DFT results

The (11-20) surface of InAl3PAs3 (P3m1) (d_slab = 10.1 Å) was studied in DFT-LDA (remark: doubtful: it includes the strain energy of another functional's geometry), where its surface energy γ equals 0.7 J/m2.